Simulation summary

Formula; Symmetry; Theory; Computed band gap [eV]
ordered W₀.₇₅Mo₀.₂₅S₀.₇₅Se₁.₂₅; P3m1; GFN1-xTB (tight binding); 0.69